Within r2SCAN on r2SCAN+rVV10 geometries, a surface Zn atom (bonded to 3 O, and to N of the adsorbate; 1.6 Å below the adsorbate-free surface's top heavy atom; one of 2 alike) beside intact adsorbed N2H4 on bare amorphous InGaZnO4 (coverage 0.86 per nm²) (remark: one small patch, and a learned potential made the glass) is found to have a ground-state Bader charge of Zn of 1.27 e, a Bader atomic charge q(Zn) in the core-hole final state, hole charge counted of 1.87 e and an initial-state Zn 2p3/2 CLS range over like atoms (max − min) of 0.19 eV. Within rev-vdW-DF2, SiH4 adsorbed on W(110) is found to have a ΔE_ZPE upon adsorption of -0.02 eV, a total net Bader charge summed over the adsorbate atoms of -0.67 e, an adsorption-induced work function shift Δφ for a surface area of 1.14 nm² per adsorbate of -0.20 eV and a top harmonic vibrational frequency of the adsorbed species of 2165 cm-1. Within r2SCAN-D4//ωB97X-D3(BJ), the gas-phase dissociative ionization e⁻ + Ni(O)H → NiO⁺ + H + 2 e⁻ (remark: not checked against measurements; a ground state's spin is unsure) is found to have a thermodynamic energy threshold E_thr at 0 K of 11.33 eV. The reaction Si-CH3 + H2O → Si-OH + CH4 of one molecule with one Si-CH3 bond in Si₂₇C₁₈O₄₅H₅₄ model of porous organosilicate glass (SiCOH) with two methyls for every three silicon atoms (at a typical Si–C linkage of 1.84 Å, target Si bonded to 3 O and 1 C, leaving C to 3 H and 1 Si, with Si–C–X angles of 111°, 111° and 112°) was studied in PBE0-D3(BJ) on r2SCAN+rVV10 geometries (remark: not checked against measurements; the glass is a bond-switching model), where its E(pre-reaction complex) − E(empty glass) − E(free molecule) equals -0.13 eV. An F atom (bonded to W; F-W 1.86 Å) of intact adsorbed WF6 on hydroxylated monoclinic HfO₂(1̄11) surface (2.3 terminal OH/nm², 2.3 bridging OH/nm²) (adsorption density 0.76 nm⁻²) was studied in PBEsol ΔSCF on r2SCAN+rVV10 geometries (remark: its lab check passed, but had no case like this), where its fluorine 1s ionisation energy referred to the adsorbate-free surface's vacuum level after calibration against a single measured line equals 689.97 eV. The reaction O-H* + AlCl3 → O-AlCl2* + HCl at a full inhibitor layer of (dimethylamino)trimethylsilane (bound by SiMe3(NMe2) + H* → SiC3H9* + C2H7N; 0.7 per nm²) on methylated a-SiO₂ representing SiOCH, with surface densities of 2.8 nm⁻² for Si-CH₃ and 1.4 nm⁻² for OH (slab cell with a surface area of 1.45 nm²) was studied in HSE06-D3(BJ)//r2SCAN+rVV10 (remark: not checked against measurements; from a constrained structure, not a true saddle; one patch of a glass that a learned potential made; the slab may have a lower form), where its ΔE_TS (vs. separated reactants) equals 0.64 eV, its E_TS − E_IS, with the adsorbed state as initial state (IS) equals 1.89 eV and its transition-state destabilization by the inhibitor (positive if raised), inhibited minus uninhibited surface at their respective best sites equals 1.35 eV. Within rev-vdW-DF2//r2SCAN+rVV10, a full inhibitor layer of aniline (bound by aniline → C6H6N* + ½ H2) on clean Cu(110) surface (A = 1.08 nm², θ = 3.7 molecules nm⁻²) (remark: r2SCAN+rVV10 missed its lab check on layers' densities and losses) is found to have a reaction energy per molecule, averaged over the layer of -0.86 eV and a reaction energy of re-inserting the least stable molecule into the layer of -0.91 eV. Within rev-vdW-DF2, the reaction Al(MeCp)I* → AlI* + (MeCp)* on Al/Sc-terminated Al3Sc(111) (remark: this method puts whole depositions too far uphill; an adsorbate has partly split) is found to have a surface reaction energy ΔE, each adsorbate in its own cell of -0.42 eV. Within rev-vdW-DF2, PhEt adsorbed on Mo(111) (PhEt: ethylbenzene) (remark: this method missed its lab check) is found to have a binding energy to the surface (negative if bound) of -2.04 eV and a ΔE_form (ref. CH₄(g) and H₂(g)) of 5.46 eV. A N interstitial defect in 4H-carborundum (4H polytype, charge -1, atom: Si with 1 N at 1.63 Å and 3 C at 1.85 to 1.88 Å, 1.6 Å from the defect) was studied in r2SCAN, where its ground-state Bader charge of Si equals 2.81 e and its Bader charge difference Δq of Si (defective minus pristine crystal) equals 0.08 e. F_O at the 180° (112̄0) DW in R3c-LiNbO₃ (Y domain wall, defect in charge state +1 at fractional (0.875, 0.25, 0.625) of the non-polar rhombohedral parent cell, 82 Å² of wall area per defect) was studied in r2SCAN+rVV10 (remark: not checked against measurements), where its intrinsic domain-wall motion barrier (no defect) for the same wall area equals 0.212 eV. Within PBEsol, the band of the bend of SiH bonded to three Si (4 modes per cell) at the reacting site after the step SbH3(g) → SbH2* + H* (at two bonded surface atoms (bare Si and bare Si)) on otherwise H-covered Si(110) (1.3 nm² cell) (remark: the product may have lower forms) is found to have an intensity-weighted mean harmonic frequency of 590 cm-1.